We ran rev-vdW-DF2 on Li adatom defect on a suspended 1T-HfS2 monolayer (remark: depends on the cell's size; not checked against measurements) and found that its binding energy of the free neutral atom to the sheet (positive if bound) is 2.87 eV.

We ran DFT-HSE06 on Ni adatom, S side, on free-standing monolayer Janus 2H-MoSSe (remark: not checked against measurements) and found that its binding energy of the free neutral atom to the sheet (positive if bound) is 1.95 eV.

We ran r2SCAN+rVV10 on free-standing 2H-MoS2 monolayer with an adsorbed Ga atom (remark: depends on the cell's size; a carrier spreads over the cell; not checked against measurements) and found that its binding energy of the free neutral atom to the sheet (positive if bound) is 1.51 eV.

When silicon ad-atom on a free-standing InSe sheet one layer thick is calculated with rev-vdW-DF2 (remark: the same atoms are lower as another defect; not checked against measurements), the binding energy of the free neutral atom to the sheet (positive if bound) is 1.73 eV.

When an adatom of N on free-standing monolayer WSi2N4 is calculated with DFT-HSE06 (remark: not checked against measurements), the binding energy of the free neutral atom to the sheet (positive if bound) is 0.01 eV.

When an adatom of Si on free-standing monolayer phosphorene is calculated with rev-vdW-DF2 (remark: not checked against measurements), the binding energy of the free neutral atom to the sheet (positive if bound) is 2.98 eV.

When the titanium adatom defect on an unsupported 2H-WS2 monolayer with 2% in-plane biaxial tensile strain is calculated with DFT-HSE06 (remark: not checked against measurements), the binding energy of the free neutral atom to the sheet (positive if bound) is 1.97 eV.